First-principles data

Rb2Si3Te5 (C2/m, #12)
functional: HSE
atomic volume: 35.3 Å3/atom

Ti2Pd3 (Cmcm)
functional: PBEsol+DMFT
largest long-lived d-shell local moment in the paramagnetic state: 0.196 μB
max. d-shell μ_inst: 1.622 μB
ratio of the quasiparticle effective mass to the band mass: 1.198

VS2 (P63mc, #186)
functional: LDA
density of states N(E) averaged over approximately E_F ± 0.2 eV: 0.740 states/eV per atom

Co3Ni2 (P4/mmm), +2.25% biaxial strain in the (110) plane
functional: vdW-DF-cx
net magnetic moment μ: 1.24 μB/atom
experimental value: unstrained Co0.6Ni0.4 (alloy, Fm-3m): saturation moment per atom 1.33 μB

HfMoSe4 (P-3m1, #164)
functional: vdW-DF3-opt2
calculated band gap: 0.00 eV

CuFe2CoNi (P4mm)
functional: HSE
net magnetic moment μ: 1.69 μB/atom

thortveitite-type Sc2Ge2O7, at 12 gigapascals
functional: r²SCAN
remark: doubtful: two programs disagree under PBEsol
n(193 nm): 2.601
experimental value: Sc2Ge2O7 (C2/m) at ambient pressure: refractive index 1.847

AlIn2GaP3Sb (Pm), +0.8% biaxial strain in the (001) plane
functional: HSE
maximum first-shell bond length around phosphorus: 2.657 angstrom
relative change in the (001) interplanar spacing: -0.417 %